crystal & case & theory & remark & result \\
\hline
a-HfO$_2$ (6.7 OH/nm²) bearing O-MoO$_2$Br* from O-H* + MoO$_2$Br$_2$ → O-MoO$_2$Br* + HBr & reaction MoO2Br* + H2 → MoHOBr(OH)*, 1.19 nm² cell, gas at 10 Pa & transition-state theory on rev-vdW-DF2//r2SCAN+rVV10 & not checked against measurements; one patch of a glass that a learned potential made; the product can fall back, so it assumes a further step that takes 1 s; with estimated vibrations & log10 of the net rate per site in s⁻¹, ignoring competing reactions (150 °C) -19.3; log10 of the net rate per site in s⁻¹, ignoring competing reactions (250 °C) -17.9; log10 of the net rate per site in s⁻¹, ignoring competing reactions (350 °C) -17.0; log10 of the net rate per site in s⁻¹, ignoring competing reactions (450 °C) -16.3 \\
amorphous SiO$_2$ with 4.1 OH per 100 Å² of surface & H2 adsorbed on a full inhibitor layer of butanoic acid (bound by nPrCOOH + OH* → C4H7O2* + H2O; 3.4 per nm²), 1.45 nm² cell & transition-state theory on ωB97M-V//r2SCAN+rVV10 & r2SCAN+rVV10 missed its lab check on layers' densities and losses; one patch of a glass that a learned potential made; the slab has a lower form & Arrhenius activation energy of molecular desorption (250 °C) 0.04 eV; log10 of the rate constant of molecular desorption in s⁻¹ (150 °C) 12.3; log10 of the rate constant of molecular desorption in s⁻¹ (250 °C) 12.4; log10 of the rate constant of molecular desorption in s⁻¹ (350 °C) 12.5; log10 of the rate constant of molecular desorption in s⁻¹ (450 °C) 12.5 \\
clean (100) surface of TiN & reaction [C4H10Si]H* + MoCl5 → [C4H10Si]MoCl4* + HCl at a full inhibitor layer of butylsilane (bound by SiH3(nBu) → SiC4H11* + ½ H2; 5.6 per nm²), less one molecule per cell,, 1.78 nm² cell & optB88-vdW//r2SCAN+rVV10 & not checked against measurements; a lower path may exist; from a constrained structure, not a true saddle; other bonds change too; the true top may be higher & transition-state energy (relative to the separated reactants) 2.21 eV \\
bare W(110) & H2O adsorbed on a full inhibitor layer of benzenethiol (bound by PhSH → C6H5S* + ½ H2; 2.0 per nm²), 1.48 nm² cell, gas at 10 Pa & transition-state theory on r2SCAN+rVV10 & this method missed its lab check on layers' densities and losses & log10 of the equilibrium fractional coverage by the intact molecule, ignoring reactions (250 °C) -7.4 \\
bare Ru(0001) & reaction Hf(NMe2)4 → C8H23HfN4* + H* (by C-H scission; Hf(NMe2)4 = tetrakis(dimethylamido)hafnium) at a full inhibitor layer of diethyl disulfide (bound by Et2S2 → 2 C2H5S*; 2.5 per nm²), less one molecule per cell,, 1.57 nm² cell & r2SCAN+rVV10 & not checked against measurements; an unconfirmed saddle & transition-state energy (relative to the separated reactants) -0.60 eV; activation barrier (from the adsorbed state) 0.82 eV; shift of the transition-state energy by the inhibitor (inhibited less uninhibited surface, each at its best site) 2.97 eV \\
clean copper (100) surface & reaction [C4H9S]* + Hf(NMe2)4 → NMe2* + [C4H9S]Hf(NMe2)3 (Hf(NMe2)4 = tetrakis(dimethylamido)hafnium) at a full inhibitor layer of butanethiol (bound by BuSH → C4H9S* + ½ H2; 5.9 per nm²), less one molecule per cell,, 1.01 nm² cell & optB88-vdW//r2SCAN+rVV10 & not checked against measurements; a surface atom is drawn up, over an unknown barrier; an inhibitor lifts off the surface, over an unknown barrier; from a constrained structure, not a true saddle; the reference layer relaxed to a lower form & transition-state energy (relative to the separated reactants) 1.36 eV; activation barrier (from the adsorbed state) 2.30 eV \\